Calculated properties

Task: estimate the r2SCAN-D4//PBE0-D3(BJ) result for the gas-phase reaction AlH2Cl → AlH2 + Cl (remark: not checked against measurements).
Answer: molar reaction enthalpy at 298 K 494.3 kJ mol⁻¹

Task: estimate the r2SCAN-D4//PBE0-D3(BJ) result for the gas-phase reaction SiF3(OMe) → SiHF3 + HCHO (remark: not checked against measurements).
Answer: enthalpy change of the reaction at 298 K 206.4 kJ mol⁻¹